Compound & Space group & Functional & Remark & Formation energy [eV/atom] \\
\hline
ordered Ba$_{0.5}$Sr$_{0.5}$TeO$_{3}$ & R$\bar{3}$, #148 & PBEsol & - & -1.90 \\
BaAlAs$_{2}$O$_{8}$ & P$\bar{3}$m1, #164 & LDA & - & -2.16 \\
Hf$_{3}$WC$_{4}$ & Pm$\bar{3}$m, #221 & GAM & - & -0.05 \\
Ag$_{5}$Cu & P4/mmm, #123 & HSE06 & doubtful: it includes the strain energy of another functional's geometry & 0.03 \\
Mg$_{2}$HfGeSe$_{6}$ & R3, #146 & rMS-RPBEl & - & -0.81 \\
Sc$_{3}$Ir$_{2}$Ag & P4/mmm, #123 & PBEsol & - & -0.80 \\
CsAgC$_{2}$ & P4/mmm, #123 & LDA & - & 0.49 \\
Nb$_{2}$WTiC$_{4}$ & P3m1, #156 & HSE06 & doubtful: it includes the strain energy of another functional's geometry & -0.21 \\
TiAs2O6Cl2 & P-3 & LDA & - & -1.76 \\
ordered Si$_{0.5}$Ge$_{0.5}$O$_{2}$ & I4$_{1}$/a, #88 & r²SCAN+D3(BJ) & - & -2.23 \\
ordered Cs$_{0.25}$Rb$_{0.25}$Li$_{0.5}$Cl & Amm2, #38 & MS1 & - & -2.02 \\
TaWGe$_{2}$Si$_{2}$ & Cmmm, #65 & PBEsol & - & -0.30 \\
Ag$_{2}$BeGeTe$_{4}$ & No. 121 & PET-OMAD-S (machine-learned potential) & - & -0.06 \\
Ba2CdO3 & P-3m1 & mBEEF & - & -2.20 \\
In$_{2}$Al$_{2}$N$_{3}$P & P3m1, #156 & r2SCAN & - & -0.54 \\
La$_{6}$Ga$_{2}$NO & Fm$\bar{3}$m, #225 & r2SCAN & - & -1.29 \\
KAuF$_{4}$ (potassium tetrafluoroaurate(III)) & I4/mcm, #140 & LDA & - & -1.98 \\
Zn$_{2}$Ge & Fm$\bar{3}$m, #225 & LDA & - & 0.10 \\
CaIrZn & Imma, #74 & PBEsol & - & -0.40 \\
Ti$_{3}$VC$_{2}$N$_{2}$ & R$\bar{3}$m, #166 & SCAN & doubtful: it includes the strain energy of another functional's geometry & -1.31 \\
ordered Ga$_{0.6}$Al$_{0.4}$P$_{0.4}$Sb$_{0.6}$ & R3m, #160 & LDA & doubtful: it includes the strain energy of another functional's geometry & -0.23 \\
BaMg4O5 & C2/m & LDA & - & -2.83 \\
Mn$_{3}$Pt & P6$_{3}$/mmc, #194 & PBEsol & - & -0.24 \\
Ag$_{2}$In & R3m, #160 & r²SCAN+D3(BJ)-ATM & - & 0.03 \\
WCr$_{2}$ & Fd$\bar{3}$m, #227 & r²SCAN+rVV10 & - & 0.27 \\
ordered Rb$_{0.5}$K$_{1.5}$N$_{2}$F & Cm, #8 & HSE06 & - & -1.05 \\
ZrTa$_{3}$Si$_{4}$Te$_{4}$ & I4mm, #107 & r²SCAN+D3(BJ) & - & -0.56 \\
NaKPdH2 & I4mm & r2SCAN & - & -0.28 \\
ordered Ta$_{0.5}$Nb$_{0.5}$N & Cmc2$_{1}$, #36 & MS0 & - & -1.16 \\
TiTaMo$_{2}$ & F$\bar{4}$3m, #216 & HSE06 & - & -0.02 \\
RbC$_{2}$N$_{2}$I$_{3}$ & Pmmn, #59 & LDA & doubtful: it includes the strain energy of another functional's geometry & -0.14 \\
In$_{4}$NP$_{2}$As & R3m, #160 & PBEsol & - & -0.01 \\